[HSE06@PBE] ordered MoSe₁.₂₅S₀.₇₅ [Cm, No. 8], point defect V_Se× (site 5 of 5), 24-atom cell: calculated widest band gap in the vicinity of the Fermi level = 0.617 eV, calculated occupied-unoccupied gap = 0.617 eV
[hybrid DFT (HSE06)] SiGe3O8 [Immm], B substituting for Ge (site 1 of 2), 16.7% B: calculated widest band gap in the vicinity of the Fermi level = 3.543 eV, calculated occupied-unoccupied gap = 0.286 eV, total magnetic moment per cell = 0.999 Bohr magnetons, largest single-site spin moment (m_max) = 0.366 Bohr magnetons